r2SCAN+rVV10 predicts that a top Zr atom (originally bonded to 6 F) carrying 2 NMe2 (the surface has 2 F fewer) on ZrF4 in the amorphous phase (1.39 nm² cell) (remark: a state may be metastable; one site of one small amorphous model) has a Zr Bader charge of 2.66 e, a total Bader charge on the ligands of -0.89 e, an outward relaxation of the Zr atom of -0.08 Å, a shortest Zr–surface bond length of 2.08 Å and a number of remaining Zr–surface bonds of 5.